DFT results

[r²SCAN] Pu2Al3Si4 (Cmce), (131) surface: surface energy = 1.11 J/m2
[r2SCAN+rVV10] CdZn2Te3 (cadmium zinc telluride) (Imm2, orthorhombic), (010) face: surface energy = 0.42 J/m2
[r²SCAN] CuZnS2 (copper zinc sulfide) (I-42d, tetragonal), (110) face: surface energy = 0.55 J/m2
[r2SCAN+rVV10] InAl7N8 (indium aluminum nitride) (Cm, monoclinic), (001) face: surface energy = 2.30 J/m2
[r²SCAN] intermetallic ThFe2Co3 (Cmmm, orthorhombic), (100) face (remark: perhaps lowered by a distortion): surface energy = 1.78 J/m2
[r²SCAN] LuRuO4 (P21/c), (11-1) surface: surface energy = 0.95 J/m2
[r2SCAN+rVV10] K3GdBr6 (potassium gadolinium bromide) (C2, monoclinic), (131) face: surface energy = 0.24 J/m2
[r2SCAN+U+rVV10] CrO2 (Pnma), (101) surface: surface energy = 0.96 J/m2
[r²SCAN] intermetallic WCo3 (P-6m2, hexagonal), (10-10) face: surface energy = 2.03 J/m2
[r2SCAN+rVV10] stannite-type Cu2CdGeTe4, (001) face (remark: may be polar): surface energy = 0.90 J/m2
[r²SCAN] intermetallic Ta6Nb3Ru (P2_1/m, monoclinic), (10-2) face: surface energy = 2.55 J/m2
[r²SCAN] NiIrGe2 (nickel iridium germanide) (Pmn2_1, orthorhombic), (111) face, NSP calculation: surface energy = 1.70 J/m2
[r²SCAN] Sr2InF7 (strontium indium fluoride) (P2_1/c, monoclinic), (130) face: surface energy = 0.53 J/m2
[r²SCAN] Ba2Si3O8 (P2_1, monoclinic), (100) face: surface energy = 0.81 J/m2
[r²SCAN] LaNi2As2 (P4/nmm), (101) surface, no spin: surface energy = 1.11 J/m2
[r²SCAN] TiCu2P (titanium copper phosphide) (I4_1/amd, tetragonal), (112) face: surface energy = 1.48 J/m2
[r²SCAN] RuIr3O8 (Immm), (013) surface: surface energy = 2.04 J/m2
[r2SCAN+rVV10] V2P4S13 (P-1), (110) surface: surface energy = 0.25 J/m2
[r²SCAN] intermetallic LaNi2Rh3 (P6/mmm, hexagonal), (30-31) face, NSP calculation: surface energy = 1.98 J/m2
[r²SCAN] AgCuZnSnSe4 (I-4, tetragonal), (100) face: surface energy = 0.55 J/m2
[r²SCAN] intermetallic V6IrAl (Pm-3, cubic), (312) face: surface energy = 2.99 J/m2
[r²SCAN] Cu3V2O8 (copper vanadium oxide) (P-1, triclinic), (001) face: surface energy = 0.59 J/m2
[r2SCAN+rVV10] AgCuIn2Sn2S8 (C2221), (010) surface: surface energy = 0.54 J/m2
[r²SCAN] intermetallic La2Ir7 (R-3m, rhombohedral), (0001) face: surface energy = 1.71 J/m2
[r2SCAN+rVV10] half-Heusler YbPtSb, (331) face: surface energy = 1.34 J/m2
[r²SCAN] Hf3Zn3N (hafnium zinc nitride) (Fd-3m, cubic), (311) face: surface energy = 2.06 J/m2
[r²SCAN] Na2Mg3Br8 (sodium magnesium bromide) (R-3m, rhombohedral), (10-11) face: surface energy = 0.21 J/m2
[r²SCAN] Ti6C2N (C2/m, monoclinic), (110) face: surface energy = 2.47 J/m2
[r2SCAN+U] Y2FeCrO6 (P21/c), (211) surface: surface energy = 1.53 J/m2
[r²SCAN] Lu11Y12ZrO26(O2)11 (P1), (001) surface: surface energy = 1.11 J/m2
[r²SCAN] RbK3Li12Si4O16 (I4/m, tetragonal), (100) face: surface energy = 0.83 J/m2
[LDA] inverse spinel MgIn2S4 (Imma, orthorhombic), (121) face: surface energy = 0.63 J/m2